Within LDA, alpha-O (-3% biaxial strain parallel to (100)) (remark: doubtful) is found to have a directionally averaged hole effective mass (harmonic mean) of 4.281 m₀.
Within HSE06, Pd₂Co₃Fe₃ (space group Fmmm, No. 69) is found to have a magnetic moment of 1.93 μB per atom.
IrBaK₂O₅ (space group Immm, No. 71) (-0.5% biaxial strain parallel to (001)) was studied in r²SCAN, where its mean density of states in a window of roughly ±0.2 eV centred on E_F equals 0.662 states/eV per atom, its strain energy equals 0.696 meV/atom and its half-trace of the in-plane stress tensor (compression negative) equals -1.144 GPa.
SrP₆ (space group Fddd, No. 70) was studied in PBEsol, where its lowest zone-centre optic mode frequency (negative when imaginary) equals -49.82 cm^-1.